Calculated properties

[r2SCAN+U ΔSCF estimate, scaled to measurement] CsCaThF7 (Amm2): estimated energy of the first 4f–5d absorption band of Eu²⁺ = 3.12 eV